Calculated properties

According to r²SCAN, hexagonal Zr-Au-Al compound ZrAuAl in P6₃mc, hexagonal has a density of 9.296 g/cm³, a mean distance to the nearest neighbour of 2.681 Å, a lattice constant a of 4.405 Å, a lattice constant c of 6.701 Å and a mean distance from the Al site to its 10 nearest neighbours of 2.889 Å. According to r²SCAN, tetragonal Mg-Ag-Cu compound MgAgCu₂ in P4/mmm, tetragonal has a density of 7.440 g/cm³, a mean distance to the nearest neighbour of 2.729 Å, a lattice constant a of 3.885 Å, a lattice constant c of 3.833 Å and a mean distance from the Ag site to its 12 nearest neighbours of 2.735 Å. At the r²SCAN level, Sc3ZnIn3Si2 in P-62m shows a density of 5.640 g/cm³, a mean distance to the nearest neighbour of 2.745 Å, a lattice constant a of 7.162 Å, a lattice constant c of 3.983 Å and a mean distance from the Zn site to its 9 nearest neighbours of 2.769 Å. At the r2SCAN+D3(BJ) level, monoclinic S₂Se₄Sn₂Te in C2, monoclinic shows a density of 5.300 g/cm³, a mean distance to the nearest neighbour of 2.647 Å, a lattice constant a of 6.589 Å, a lattice constant b of 11.45 Å, a lattice constant c of 6.189 Å and a β of the conventional cell of 90.89 °. At the r²SCAN level, trigonal barium palladium bismuth oxide BaPdBiO₆ in P312, trigonal shows a density of 6.220 g/cm³, a mean distance to the nearest neighbour of 2.068 Å, a lattice constant a of 5.402 Å, a lattice constant c of 5.797 Å and a mean distance from the Bi site to its 6 nearest neighbours of 2.116 Å. At the r²SCAN level, orthorhombic dititanium nitride in Pmmn, orthorhombic shows a density of 4.870 g/cm³, a mean distance to the nearest neighbour of 2.064 Å, a lattice constant a of 3.016 Å, a lattice constant b of 4.135 Å, a lattice constant c of 6.001 Å and a mean distance from the Ti site to its first shell of neighbours of 2.074 Å. As measured, Ti2N (P42/mnm) has a density of 4.91 g/cm³ (X-ray density). According to r²SCAN, monoclinic O₂RbSb in C2/c, monoclinic has a density of 4.719 g/cm³, a mean distance to the nearest neighbour of 2.188 Å, a lattice constant a of 7.999 Å, a lattice constant b of 9.013 Å, a lattice constant c of 5.586 Å and a β of the conventional cell of 123.3 °. According to HSE06+D3, monoclinic ordered AlSe₀.₅S₀.₅ in P2/m, monoclinic has a density of 2.875 g/cm³, a mean distance to the nearest neighbour of 2.341 Å, a lattice constant a of 6.316 Å, a lattice constant b of 3.655 Å, a lattice constant c of 8.495 Å and a β of the conventional cell of 103.6 °. At the HSE06+D3 level, tetragonal silicon tetrachloride in I4̄2m, tetragonal shows a density of 1.785 g/cm³, a mean distance to the nearest neighbour of 2.016 Å, a lattice constant a of 5.575 Å, a lattice constant c of 10.17 Å and a mean distance from the Si site to its 4 nearest neighbours of 2.016 Å. Experimentally, SiCl4 (phase not stated) has a density of 1.9 g/cm³ (176 K, solid). At the GGA-PBEsol level, orthorhombic rubidium indium selenide RbInSe in Cmcm, orthorhombic shows a density of 4.695 g/cm³, a mean distance to the nearest neighbour of 2.976 Å, a lattice constant a of 4.064 Å, a lattice constant b of 18.18 Å, a lattice constant c of 5.347 Å and a mean distance from the Rb site to its 14 nearest neighbours of 3.854 Å. According to GGA-PBEsol, K2SnSTe2 in P3m1 has a density of 4.238 g/cm³, a mean distance to the nearest neighbour of 3.092 Å, a lattice constant a of 4.098 Å, a lattice constant c of 13.04 Å and a mean distance from the K site to its 6 nearest neighbours of 3.410 Å. According to r²SCAN, orthorhombic Zr-Ag-Au-Zn compound Zr₂AgAuZn₂ in Amm2, orthorhombic has a density of 9.670 g/cm³, a mean distance to the nearest neighbour of 2.727 Å, a mean distance from Ag to its 11 nearest neighbours of 2.903 Å and a mean distance from Au to its 11 nearest neighbours of 2.895 Å. At the r2SCAN+rVV10 level, ZrMoTiTe6 in R3 shows a density of 6.515 g/cm³, a mean distance to the nearest neighbour of 2.790 Å, a lattice constant a of 6.606 Å, a lattice constant c of 20.25 Å, a mean distance from Mo to its 6 nearest neighbours of 2.798 Å and a mean distance from Zr to its 6 nearest neighbours of 2.869 Å. At the GGA-PBEsol level, FeMn2Pt in P4/mmm (remark: doubtful) shows a density of 12.69 g/cm³, a mean distance to the nearest neighbour of 2.539 Å, a lattice constant a of 3.591 Å, a lattice constant c of 3.662 Å and a mean distance from the Fe site to its 12 nearest neighbours of 2.556 Å. At the r2SCAN+rVV10 level, Mo2SSe3 in C2/m shows a density of 6.391 g/cm³, a mean distance to the nearest neighbour of 2.490 Å, a lattice constant a of 14.04 Å, a lattice constant b of 3.273 Å, a lattice constant c of 11.34 Å and a β of the conventional cell of 113.2 °. According to r²SCAN, trigonal lutetium(III) selenide in P3̄m1, trigonal has a density of 6.948 g/cm³, a mean distance to the nearest neighbour of 2.748 Å, a lattice constant a of 4.037 Å, a lattice constant c of 9.935 Å and a shortest distance from Lu to another atom of 2.691 Å. At the r²SCAN level, cubic Hf-Ru-Rh-Ga compound HfRuRhGa in F4̄3m, cubic (+3% biaxial strain in the (001) plane) shows a density of 11.95 g/cm³, a mean distance to the nearest neighbour of 2.735 Å, a shortest distance from Rh to its first shell of neighbours of 2.735 Å, a longest distance from Rh to its first shell of neighbours of 2.735 Å and a strain normal to the (001) plane of -2.132 %. At the r²SCAN level, tetragonal Cu₂GeMnS₄ in I4̄, tetragonal shows a density of 4.186 g/cm³, a mean distance to the nearest neighbour of 2.283 Å, a lattice constant a of 5.318 Å, a lattice constant c of 10.74 Å and a mean distance from the Cu site to its 4 nearest neighbours of 2.300 Å. In the lab, Cu2GeMnS4 (orthorhombic, Pmn21) shows a density of 4.11 g/cm³ (X-ray density). According to r²SCAN, tetragonal Fe-Pt-Ag-Ni compound FePtAgNi₅ in P4/mmm, tetragonal has a density of 11.11 g/cm³, a mean distance to the nearest neighbour of 2.498 Å, a lattice constant a of 3.736 Å, a lattice constant c of 6.987 Å and a mean distance from the Ag site to its 12 nearest neighbours of 2.661 Å. At the r²SCAN level, cubic copper gallium germanide CuGaGe in F4̄3m, cubic shows a density of 6.996 g/cm³, a mean distance to the nearest neighbour of 2.513 Å, a lattice constant a of 5.804 Å and a mean distance from the Cu site to its 8 nearest neighbours of 2.513 Å. At the HSE level, trigonal barium vanadium zinc fluoride BaVZnF₆ in P312, trigonal shows a density of 4.231 g/cm³, a mean distance to the nearest neighbour of 2.115 Å, a lattice constant a of 5.479 Å, a lattice constant c of 5.551 Å and a mean distance from the Ba site to its 6 nearest neighbours of 2.615 Å. According to HSE, RbNa4AuP2 in R-3m has a density of 3.478 g/cm³, a mean distance to the nearest neighbour of 2.832 Å, a lattice constant a of 4.968 Å, a lattice constant c of 29.24 Å and a mean distance from the Na site to its first shell of neighbours of 3.263 Å. At the r²SCAN level, monoclinic ordered SrZn₀.₅Cd₁.₅GaSi in C2, monoclinic shows a density of 5.841 g/cm³, a mean distance to the nearest neighbour of 2.725 Å, a lattice constant a of 6.280 Å, a lattice constant b of 11.16 Å, a lattice constant c of 6.276 Å and a β of the conventional cell of 90.09 °. According to GGA-PBEsol, trigonal magnesium telluride in P3m1, trigonal has a density of 3.779 g/cm³, a mean distance to the nearest neighbour of 2.788 Å, a lattice constant a of 4.555 Å, a lattice constant c of 37.14 Å and a mean distance from the Mg site to its 4 nearest neighbours of 2.788 Å. When MgTe (phase not stated) is measured, the density is 3.86 g/cm³ (hexagonal).